Simulation summary

Calculations on the etch step (*Si)2(*SiH)Si(OH) + HCl(g) → (*Si)(*SiH)SiCl(OH) + *SiH (HCl breaking the Si-Si back bond) on Si(100)-(2×1), with one OH and one H on each dimer, and every OH on the same side of the row (1.18 nm² cell) with r²SCAN+rVV10 (remark: not checked against measurements) yield an adsorption energy before reaction (negative if bound) of -0.53 eV, an energy of reaction, separated reactants to product of -0.50 eV and a reaction energy from the separated reactants to the product, at the best site found of -0.60 eV.
Calculations on the reaction O-H* + Si(OEt)4 → O-Si(OEt)3* + EtOH (first ligand exchange) on α-cristobalite SiO₂(101) surface with a single-silanol density of 4.9 nm⁻² (periodic surface cell, 1.63 nm²) with RPBE//r²SCAN+rVV10 (remark: not checked against measurements) yield an adsorption energy before reaction (negative if bound) of 0.02 eV, an energy of reaction between isolated reactants and isolated products of -0.21 eV, a ΔE_rxn from the separated reactants to the separated products, at the most favourable site found of -0.12 eV, a reaction energy ΔE, separated reactants → adsorbed products (before desorption) of -0.08 eV and a ΔE_des of the gaseous product of -0.13 eV.